Calculated properties

- defect complex V_O + 2 F near the heterointerface of an amorphous HfO2 film on amorphous Al2O3, 0.1 Å into the amorphous Al2O3 from interface 1: HSE06 (remark: one site in one model; includes a wider rearrangement of the stack; its depth differs with its charge; not checked against measurements) energy gained by binding 2 separate interstitial F atoms from 5.2 Å into a-HfO2 (positive if bound), E_F at the bottom of the a-HfO2 conduction band -1.43 eV